Q: What does rev-vdW-DF2 give for the conversion of adsorbed TaI₅ and adsorbed AlH₂ into adsorbed TaI₄ and adsorbed AlH₂I on Al-terminated Al₃Ta(110) (remark: further bonds break past the saddle)?
A: The Ta–I distance in the transition state, breaking bond is 3.23 Å, the length of the forming I-Al bond in the transition state is 3.52 Å, the modulus of the imaginary harmonic frequency of the transition structure on a rigid slab is 22 cm^-1, the net Bader charge of the adsorbate at the transition state is -2.42 e and the ΔZPE‡ (forward) is 0.00 eV.

Task: estimate the rev-vdW-DF2 result for the conversion of adsorbed TaI₅ and adsorbed SiI₃ into adsorbed TaI₄ and adsorbed SiI₄ on Si-terminated TaSi₂(101̄2) (remark: close to its periodic image, so may depend on the cell's size; a lower path, on which other bonds change too, may exist; the barrier may be far too high, as the path may not begin at the reactant's lowest pose; further bonds break past the saddle).
Answer: Ta–I distance in the transition state, breaking bond 3.88 Å, length of the forming I-Si bond in the transition state 2.85 Å, modulus of the imaginary harmonic frequency of the transition structure on a rigid slab 57 cm^-1, net Bader charge of the adsorbate at the transition state -0.79 e and ΔZPE‡ (forward) -0.01 eV

Q: What does rev-vdW-DF2 give for the reaction Ta(HI)(NH)I* → Ta(NH)I* + HI* on N-terminated ε-TaN(10-11)?
A: The Ta–I distance in the transition state, breaking bond is 3.33 Å, the modulus of the imaginary harmonic frequency of the transition structure on a rigid slab is 33 cm^-1, the net Bader charge of the adsorbate at the transition state is -0.53 e and the ΔZPE‡ (forward) is 0.00 eV.